First-principles data

Compound  Symmetry  System  Theory  Lowest optical-branch frequency at the BZ center (negative for an imaginary mode) [cm^-1]
V3CuN  Pm-3m  on the lattice of Co3CuN  PET-OMat-S (machine-learned potential)  189.6